[DFT-r2SCAN] Sr2Pt4Zn3Sn (P-4m2): N(E_F) = 0.33 per eV per atom
[DFT-r2SCAN] NiCu (I4_1/amd): N(E_F) = 1.07 per eV per atom
[DFT-r2SCAN] TiTaMn2 (Fm-3m): N(E_F) = 0.51 per eV per atom
[r²SCAN+rVV10] AuSb3 (Cmmm): N(E_F) = 0.46 per eV per atom
[DFT-r2SCAN] YCo2Al (Pmma): N(E_F) = 0.64 per eV per atom
[r²SCAN+rVV10] BaPtAs (P213): N(E_F) = 0.29 per eV per atom
[DFT-r2SCAN] Au13In2 (P-1): N(E_F) = 0.29 per eV per atom
[DFT-r2SCAN] Sc2MgGaN (P4/mmm): N(E_F) = 0.076 per eV per atom
[DFT-r2SCAN] NbFeAs (Pnma): N(E_F) = 0.55 per eV per atom
[DFT-r2SCAN] ScMg3Ir8 (P3m1): N(E_F) = 0.57 per eV per atom
[DFT-r2SCAN] LaMnPt2 (R-3m): N(E_F) = 0.36 per eV per atom
[DFT-r2SCAN] MoCrNi2 (I4/mmm): N(E_F) = 0.89 per eV per atom
[DFT-r2SCAN] Bi12AlO20 (I23): N(E_F) = 0.38 per eV per atom
[DFT-r2SCAN] Zr3Rh4Si4 (Immm): N(E_F) = 0.51 per eV per atom
[DFT-r2SCAN] VPd6Pt2 (Fmmm): N(E_F) = 0.98 per eV per atom
[r²SCAN+U] Cu3GeBr2F6 (C2/m): N(E_F) = 0.19 per eV per atom